Computed values

## 4H-SiC(0001̄) with one H on each top C atom, after adsorbing 3.1 HCl per nm², cell area 0.98 nm²
r2SCAN+rVV10 results
remark: a rebuilt layer, which a real surface needn't reach; on the hexagonally stacked one of this polytype's two terraces
average Bader charge before modification on lifted surface Si bonded to 3 added Cl: 2.91 e
Bader charge after modification (mean), lifted surface Si bonded to 3 added Cl: 2.95 e
average length of the intact Si–C back bonds before surface modification (lifted surface Si bonded to 3 added Cl): 1.873 angstrom
average length of the remaining back bonds to C on the modified surface, for lifted surface Si binding 3 added Cl: 1.844 angstrom

## free monolayer of h-BN, one impact of a neutral 25 eV H atom, incident along the normal, aimed at a point 0.1 Å from the highest B atom, on a line that passes 0.10 Å from B at the top and 1.38 Å from N at the top, slab at 0 K, at the moment of the greatest force on the projectile
r2SCAN molecular dynamics results
remark: one trajectory, not a mean
projectile force F_proj: 123.3 eV/Å
distance between the projectile and the nearest B atom: 0.54 angstrom
depth z of the projectile (z = 0 at the topmost host atom, z > 0 below): -0.51 angstrom
kinetic energy carried by the projectile: 0.68 eV

## NH₂/NH-terminated β-Si₃N₄(0001) (6.0 NH₂ nm⁻², 6.0 NH nm⁻²), band of the bend of NH bonded to two Si (the highest in wavenumber of 3 such; one mode per cell) at the reacting site after the step N-HfCl3* + NH3 → N-HfCl2(NH2)* + HCl (earlier: HfCl4 binds at N-H and loses Cl as HCl), simulation cell of 1.5 nm²
r2SCAN+rVV10 results
remark: such values missed their lab check in r2SCAN+rVV10; the product may have lower forms
harmonic frequency: 1282 cm^-1
ω_harm (D in place of H): 1025 cm^-1

## reaction of Ta(CH₃O)₃(OH)₂ with H₂O to form Ta(CH₃O)₂(OH)₃ and CH₃OH in the gas phase
ωB97X-D3(BJ) results
newly formed Ta–O bond distance in product 1: 1.95 angstrom
Mayer bond order (MBO) of the newly formed Ta–O bond in the first product: 1.06
Ta Hirshfeld charge (first product): 0.87 e
distance between the newly bonded H and O atoms in the second product: 0.96 angstrom
H-O Mayer BO (bond formed, product 2): 0.98